DFT results

Crystal & Symmetry & System & Method & Theoretical maximum gap around the Fermi energy [eV] & Theoretical highest occupied to lowest unoccupied eigenvalue gap [eV] \\
\hline
RhSi$_{3}$As$_{2}$ & P1, no. 1 & Ir$_{\mathrm{Rh}}$ center (site 1 of 2), 1 of 6 replaced & HSEsol & 0.978 & 0.978 \\